First-principles data

At the DFT (PBEsol) level, AuMg2N (space group R-3m) shows a θD^el of 303.9 K. According to HSE06 hybrid DFT, Cu2SeTe2 (space group R-3m) has a θD^el of 140.8 K. According to DFT (PBEsol), Sr3P2 (space group C2/m) has a θD^el of 238.0 K. At the DFT (PBEsol) level, SrBaTi2N4 (space group P4mm) shows a θD^el of 422.0 K. According to DFT (PBEsol), LiAl2S3I (space group Cm) has a θD^el of 275.8 K. At the vdW-DF3-opt1 level, P4ScY3 (space group Pm-3m) shows a θD^el of 459.7 K. According to HSE06 hybrid DFT, BaPt2Y (space group P4/mmm) has a θD^el of 184.8 K. According to DFT (PBEsol), BaMgHfSe4 (space group P4/nbm) has a θD^el of 164.3 K.